Computed values

## antipolar Pbca phase of ZrO₂ with 6.25% Si substitution on the cation sublattice, on a (111) polar-phase template at 0% epitaxial strain, in its own energetically favored orientation, one Zr₃₀Si₂O₆₄ quasirandom configuration
DFT (LDA) results
remark: not checked against measurements
shortest pseudocubic lattice parameter: 4.989 Å
median of the three pseudocubic lattice parameters: 5.017 Å
long-axis lattice parameter of the pseudocubic cell: 5.187 Å

## a-Al₂O₃/ML-WSe₂, Al atom (bonded to 4 O at 1.69 to 1.78 Å; 6.1 Å into the amorphous Al2O3 from the interface) in a stack
HSE06 ΔSCF on HSE06+D3(BJ) geometries results
remark: atoms' shifts narrowly missed their lab check; one small model of the interface; the frozen core made Al's shifts 12% off in test molecules
Al 2p core-level shift with respect to the mean binding energy in the a-Al₂O₃ interior: -0.21 eV